Formula  Case  Functional  Mean lattice thermal conductivity at 300 K [W/(m K)]  Lattice thermal conductivity across the c axis at 300 K [W/(m K)]  Lattice thermal conductivity along the c axis at 300 K [W/(m K)]  Mean lattice thermal conductivity at 300 K with a single isotope of each element [W/(m K)]  measured
rhombohedral perovskite NbKO₃  at 4 GPa  PET-OMAD-S (machine-learned potential)  10.10  10.02  10.25  10.15  NbKO3 (orthorhombic, Amm2) at ambient pressure: thermal conductivity = 4 W/(m K)